Calculated properties

## SrAgGe3 (I4mm)
GGA-PBEsol results
phonon-limited resistivity at 300 K: 26.3 μΩ cm

## Hg2MnZnS2Se2 (P1), (001) biaxial strain, ε = -1.5%
HSE06 hybrid DFT results
largest spin moment on one atom: 4.446 μB